Computed values

formula  symmetry  case  method  remark  spin-spin contribution to the zero-field splitting D [MHz]  magnitude of the zero-field splitting parameter E (spin-spin contribution only) [MHz]
4H-SiC  P63mc  Mg on Si's site next to N on C's site, 4H polytype, charge +1, spin 1, on the hexagonal site of C and the quasi-cubic site of Si, about Cs symmetry  r²SCAN on HSE06 geometries  such values missed their lab check; not corrected for spin contamination  1409  173
α-alumina  R$\bar{3}$c, #167  complex of C replacing O and Ca replacing Al, Q = -1, S = 1, ~C1  HSE  such values missed their lab check; not corrected for spin contamination; values under 150 MHz may be the supercell's  22057  96
diamond (carbon)  -  complex of substitutional Be and substitutional Mg, net charge 0, S = 1 spin state, roughly trigonal (C_3v)  DD-PBE0 on HSE06 geometries  such values missed their lab check; not corrected for spin contamination  2381  0.00